{"formula": "FeBSe3", "sg": "Pmm2", "xc": "r2SCAN+rVV10", "density ρ [g/cm3]": 5.28, "energy above the convex hull of competing phases [meV/atom]": 186, "cohesive energy [eV/atom]": 3.98, "density of states at the Fermi energy [per eV per atom]": 0.15}
{"formula": "Ru4O9", "sg": "C2/c", "xc": "DFT-r2SCAN", "density ρ [g/cm3]": 6.65, "energy above the convex hull of competing phases [meV/atom]": 2, "cohesive energy [eV/atom]": 5.01, "density of states at the Fermi energy [per eV per atom]": 0.22}